DFT results

gas-phase dissociative electron attachment e⁻ + IrCp(C2Me2)(CO) → IrCp(C2Me2)⁻ + CO, C2Me2: 2-butyne by B2GP-PLYP-D3(BJ)//ωB97X-D3(BJ) (remark: not checked against measurements) -> thermochemical onset at 0 K 1.33 eV
amorphous multicomponent oxide with In, Ga and Zn cations in a mole ratio of 1:2:1, O atom (bonded to 2 In and 1 Ga; 3.37 Å from the defect) at an O vacancy (charge 0; the missing O was bonded to 1 In and 2 Ga; nearest metals In at 1.6 Å, Ga at 1.7 Å, Ga at 2.1 Å, Ga at 3.5 Å and Ga at 3.7 Å) by HSE06 on r2SCAN geometries (remark: such values missed their lab check; a learned potential made the glass) -> ¹⁷O quadrupole coupling C_Q (eQV_zz/h) 5.18 MHz
GB diffusion of Te in the Σ5 (210)[001] symmetric tilt GB of fcc Ag by RPBE (remark: the same calculation in r2SCAN missed its lab check; may depend on the cell's width) -> migration energy of the Te–vacancy pair on Ag sites along [001] 0.41 eV
1T-HfS2-monolayer-supported Ta2 cluster, lowest heaped or upright form by r2SCAN+rVV10 -> shortest Ta-Ta bond length in the cluster 2.37 Å, shortest bond length to surface S 2.39 Å, Q_Bader of the cluster 1.11 e, net spin magnetisation of the cluster by Hirshfeld partitioning 1.9 μB, metal–support adhesion energy of the whole cluster, with the free cluster held in its adsorbed shape (positive if bound) 4.38 eV
amorphous InGaZnO4 (cooled at 270 K/ps), O atom (bonded to 2 Ga and 2 Zn; 2.48 Å from the defect) at interstitial H (charge +1; as a hydroxyl; nearest metals Ga at 2.3 Å, Zn at 2.5 Å, Zn at 2.6 Å, Ga at 2.6 Å and Zn at 2.8 Å) by LAK on r2SCAN geometries (remark: such values missed their lab check; a learned potential made the glass; includes a lasting rearrangement of the glass) -> ¹⁷O quadrupole coupling C_Q (eQV_zz/h) 3.57 MHz
a 4-layer stack of InSe in AbbA CaaC AbbA BccB stacking, sites lettered from the bottom, anions in capitals by optB86b-vdW (remark: not checked against measurements) -> valence band maximum with respect to the top-surface vacuum level -5.608 eV, conduction band edge with respect to the vacuum level above the slab -4.933 eV
amorphous In-Ga-Zn oxide (In:Ga:Zn = 1:3:2), Zn atom (bonded to 4 O; 3.93 Å from the defect) at an O vacancy holding one H (charge +1; as H on metal; the missing O was bonded to 3 Ga and 1 Zn; nearest metals Ga at 1.8 Å, Ga at 2.2 Å, Ga at 2.3 Å, Zn at 2.3 Å and Ga at 2.9 Å) by r2SCAN (remark: such values missed their lab check; a learned potential made the glass) -> ⁶⁷Zn NMR quadrupolar coupling parameter C_Q 24.3 MHz, EFG asymmetry parameter η 0.42
alpha-quartz SiO2, Al_Si–V_O complex, charge 0, spin 1/2, about C1 symmetry, nucleus: O with 1 Si at 1.59 Å and 1 Al at 1.67 Å, 3.9 Å from the atom with the most spin by PBEsol on HSE06 geometries (remark: this charge is never the stable one) -> ¹⁷O Fermi contact term -13.3 MHz, axial component of the ¹⁷O hyperfine tensor, (A∥ − A_iso)/2 -3.55 MHz, oxygen-17 quadrupole coupling constant (QCC) -3.85 MHz, ∫(ρ↑ − ρ↓) dV over the atom's Voronoi cell 0.027 electrons
clean Ru(0001) surface, reaction [C6H15O3Si]* + Hf(OtBu)4 → OtBu* + [C6H15O3Si]Hf(OtBu)3* (Hf(OtBu)4 = tetrakis(tert-butoxo)hafnium) at a full inhibitor layer of trimethoxy(propyl)silane (bound by Si(nPr)(OMe)3 → SiC6H15O3* + ½ H2; 1.9 per nm²), less one molecule per cell,, 1.57 nm² cell by optB88-vdW//r2SCAN+rVV10 (remark: not checked against measurements; an unconfirmed saddle) -> transition-state energy relative to the separated reactants 0.82 eV, energy barrier with respect to the adsorbed state 2.35 eV
wurtzite GaN (space group P63mc), F on N's site, net spin 1 μB at charge +1 and 0 μB at charge 0 by r2SCAN + one-dimensional multiphonon theory with HSE06 coupling (remark: one charge is never the lowest (negative U); such values missed their lab check badly, and real capture can be far faster) -> hole capture cross section by direct multiphonon emission at 300 K for the defect in charge state 0 1.9e-17 cm²
monoclinic WO3 (space group P21/c, no. 14), C_W by r2SCAN with HSE06 band edges (remark: the host's gap is unsure; the carriers probably lie mostly on the host's atoms) -> (2+/2−) defect level above the top of the valence band 1.69 eV, (2+/2−) defect level below the bottom of the conduction band 1.42 eV
clean Cu(111) surface, C atom (bonded to 3 H and Al; one of 2 alike) of intact adsorbed AlMe2Cl, coverage 1.14 per nm² by PBEsol ΔSCF on r2SCAN+rVV10 geometries (remark: not checked against measurements) -> chemical shift of the carbon 1s binding energy relative to carbon bound to 3 H and Al in vapour-phase dimethylaluminium chloride, after adding the work function that the surface has before adsorption -2.22 eV